{"formula": "cubic C", "sg": "Fd-3m, No. 227", "case": "hydrogen substitutional (H_C)", "xc": "r2SCAN", "nearest-neighbour distance d_NN of H (neighbour: C), charge 0 [Å]": 1.07, "displacement of H from the lattice site in charge state 0 [Å]": 0.58, "nearest-neighbour distance d_NN of H (neighbour: C), charge -1 [Å]": 1.08, "displacement of H from the lattice site in charge state -1 [Å]": 0.58}
{"formula": "single gas-phase pair of neutral Na and W atoms", "case": "lowest-energy electronic solution found, vs. two non-interacting atoms", "xc": "scalar-relativistic r²SCAN", "remark": "not checked against measurements", "interaction energy at a separation of 0.6 Å [eV]": 644.6, "interaction energy at a separation of 0.7 Å [eV]": 369.1, "interaction energy at a separation of 0.8 Å [eV]": 224.9}
{"formula": "HfO2", "sg": "Pca21", "case": "Br migration by the interstitial mechanism, path: the lowest for long-range travel along one line, charge +1", "xc": "r2SCAN", "remark": "a rival form or path lies close; not checked against measurements", "energy barrier to migration with the cell volume changed hydrostatically by -1.5% [eV]": 1.008, "energy barrier to migration with the cell volume changed hydrostatically by +1.5% [eV]": 1.082, "diffusion barrier at -2% equibiaxial strain in the (001) plane [eV]": 0.794, "diffusion barrier at +2% equibiaxial strain in the (001) plane [eV]": 1.277, "migration energy at -1% strain under uniaxial stress along [100] [eV]": 0.981, "migration energy at +1% strain under uniaxial stress along [100] [eV]": 1.103}
{"formula": "reaction of adsorbed MoF6 with adsorbed SiH3 to form adsorbed MoF5 and SiH3F on Mo(111)", "xc": "r²SCAN+rVV10//rev-vdW-DF2", "remark": "this method puts whole depositions too far uphill", "reaction energy for separately adsorbed reactants and products [eV]": -0.78}
{"formula": "3C-SiC", "sg": "F-43m, No. 216", "case": "arsenic on the carbon site (As_C), defect charge of +1", "xc": "HSE06", "on-site IFC of As (isotropic) [eV/Å²]": 27.1}
{"formula": "Al(C2H5)(C5H7O2) at the Al/Sc-terminated Al3Sc (111) surface", "case": "acac: acetylacetonate", "xc": "RPBE//rev-vdW-DF2", "remark": "the same calculation in rev-vdW-DF2 missed its lab check", "formation energy relative to Al(s), CH4(g), H2O(g) and H2(g) [eV]": 6.55}
{"formula": "gaseous Ga(OEt)3", "case": "name: triethoxogallium", "xc": "binary-encounter-Bethe (BEB) theory on Hartree-Fock orbitals with an ωB97M-V threshold", "remark": "not checked against measurements", "maximum total ionisation cross section by electron impact [Å²]": 22.8, "electron kinetic energy at the ionisation cross-section peak (E_peak) [eV]": 84}
{"formula": "*N2H4 → *NH2NH + *H on NH*-precovered Ir(111), 7.8 NH* nm⁻²", "case": "surface cell area 1.03 nm²", "xc": "RPBE//rev-vdW-DF2", "remark": "the layer rearranges into a higher form than its reference, and a lower one may exist", "E_TS − E(separately adsorbed products) [eV]": 0.64}
{"formula": "transition state of the gas-phase ligand exchange SiH3N(CH3)2 + Zn(C2H5)2 → SiH2(CH2CH3)(N(CH3)2) + ZnH(C2H5)", "case": "on the singlet potential energy surface", "xc": "ωB97X-D3(BJ)", "forming Zn–H bond length [Å]": 2.06, "Mayer bond order (MBO) of the Zn–H bond being formed": 0.21}
{"formula": "polar orthorhombic (Pca21) HfO2 with N on 3.12% of the anion sites and compensating vacancies on 1.56% of the O sites", "case": "stress-free, Hf32O61N2 cell", "xc": "r²SCAN+rVV10", "Born effective charge Z* of Hf (average) [e]": 5.16, "Born effective charge Z* of O (average) [e]": -2.61, "Born effective charge Z* of N (average) [e]": -3.05}
{"formula": "amorphous indium gallium zinc oxide with an atomic ratio of In:Ga:Zn = 2:1:1", "case": "O atom (bonded to 3 In and 1 Zn at 2.04 to 2.25 Å), undefected host, quenched structure no. 3", "xc": "r²SCAN with semicore states", "remark": "such values missed their lab check; a learned potential made the glass", "¹⁷O C_Q [MHz]": -3.97}
{"formula": "the gas-phase reaction InBr3(NH2Me) → InBr3 + MeNH2", "xc": "a collision-limit estimate on ωB97M-V//PBE0-D3(BJ)", "remark": "not checked against measurements", "maximum possible log10 k∞ at 200 °C, k∞ in s⁻¹": 3.8, "maximum possible log10 k∞ at 300 °C, k∞ in s⁻¹": 6.3, "maximum possible log10 k∞ at 400 °C, k∞ in s⁻¹": 8.0}
{"formula": "tungstenite (WS2)", "sg": "P63/mmc, No. 194", "case": "silicon on the sulfur site (Si_S)", "xc": "r²SCAN+rVV10 with HSE06 band edges", "0–0 transition energy for hole capture starting from charge state -2 [eV]": 1.24, "d_FC (hole capture, initial charge state -2) [eV]": 0.16, "mean energy of the phonons coupled to hole capture by a centre of charge -2 [meV]": 38, "lower bound to the Huang-Rhys S factor for hole capture at a centre in charge state -2": 4.1, "ΔE_b (classical, nonradiative hole capture, q = -2) [eV]": 1.87, "300 K emission peak width (FWHM) for capture of a VBM hole by the -2 charge state [eV]": 0.23}
{"formula": "the reaction Al(acac)(CH3)* → Al(CH3)* + acac* on Al-terminated RuAl(100)", "case": "acac: acetylacetonate", "xc": "harmonic transition-state theory on r²SCAN+rVV10//rev-vdW-DF2", "remark": "the same calculation in rev-vdW-DF2 missed its lab check on barriers", "log10(k_1/s⁻¹), forward step, T = 200 °C": -11.6, "log10(k_1/s⁻¹), forward step, T = 300 °C": -7.1, "log10(k_1/s⁻¹), forward step, T = 400 °C": -3.9, "log10 k_b (s⁻¹ per site, unit coverages) at 300 °C": 13.1}
{"formula": "amorphous In-Ga oxide (In:Ga = 1:1)", "case": "O atom (bonded to 1 In and 2 Ga; 3.25 Å from the defect) at interstitial H (charge +1; as a hydroxyl; nearest metals In at 2.6 Å, In at 2.7 Å, Ga at 2.8 Å, In at 2.8 Å and Ga at 2.9 Å)", "xc": "LAK on r²SCAN geometries", "remark": "such values missed their lab check; a learned potential made the glass", "¹⁷O C_Q [MHz]": 4.69}
{"formula": "thermal ALD of CuAl2 on Al-terminated θ-CuAl2(001) from Cu(hfac)(vtms), then Al(CH3)2Cl, then H2", "case": "doses: 10 Pa for 2 s then 100 Pa for 10 s then 100 Pa for 10 s, with 5 s purges, hfac: hexafluoroacetylacetonate, vtms: vinyltrimethylsilane, SiC5H12", "xc": "a mean-field microkinetic model on optB88-vdW//rev-vdW-DF2 (worse than guessing on published processes)", "remark": "this model missed its lab check; the model has no sink for the precursor's carbon, so any that stays limits growth; saturation is unsure, as dense layers rebuild the surface; no growth of CuAl2, with solid C favoured; that may be false, as this functional puts deposition too far uphill; not yet steady", "net per-cycle Al growth at 200 °C [atoms/nm²]": 0.00, "net per-cycle Cu growth at 200 °C [atoms/nm²]": 0.00, "net per-cycle Al growth at 300 °C [atoms/nm²]": -0.049, "net per-cycle Cu growth at 300 °C [atoms/nm²]": 0.00}